Sc(Me-amd)3 adsorbed on Al/Sc-terminated Al3Sc(111) precovered with 2.0 Me-amd per nm², 2.03 nm² cell, Me-amd: N,N'-dimethylacetamidinate by optB88-vdW//rev-vdW-DF2 (remark: the same calculation in rev-vdW-DF2 missed its lab check on clean surfaces) → ΔE_ads (negative for stable adsorption) -1.10 eV